Simulation summary

- In3GaSe3S (Pm), sheet, 2 layers: PBE+D3(BJ) cleavage energy Ecl 0.30 J/m^2
- ε-GaSe, two-dimensional crystal, number of layers: 1: PBE+D3(BJ) cleavage energy Ecl 0.30 J/m^2
- AgNO2 (Imm2), sheet, 1 layer: rev-vdW-DF2 cleavage energy Ecl 0.44 J/m^2
- molysite (FeCl₃) (R-3), two-dimensional crystal, number of layers: 1: rVV10 (remark: not the ground state) cleavage energy Ecl 0.25 J/m^2
- As₂SSe₂ (Cm), two-dimensional crystal, number of layers: 1: MACE-MPA-0+D3(BJ) (machine-learned potential) cleavage energy Ecl 0.35 J/m^2
- SnCuO₂ (P4mm), two-dimensional crystal, number of layers: 3: PBE+D3(BJ) (remark: doubtful) cleavage energy Ecl 0.44 J/m^2
- WSSe (P-3m1), two-dimensional crystal, number of layers: 4: PET-OMat-S+D3(BJ) (machine-learned potential) cleavage energy Ecl 0.60 J/m^2
- ZnGeCl6 (C2), sheet, 2 layers: rev-vdW-DF2 cleavage energy Ecl 0.21 J/m^2
- AsSbSeTe₂ (R3m), two-dimensional crystal, number of layers: 3: PET-OMAD-S+D3(BJ) (machine-learned potential) cleavage energy Ecl 0.77 J/m^2
- 3R-MoSe₂, two-dimensional crystal, number of layers: 3: PBE+D3(BJ) cleavage energy Ecl 0.58 J/m^2
- BN (Fmm2), sheet, 4 layers: r²SCAN+rVV10 cleavage energy Ecl 0.40 J/m^2
- MoSn₂S₆ (C2/m), two-dimensional crystal, number of layers: 1: vdW-DF cleavage energy Ecl 0.32 J/m^2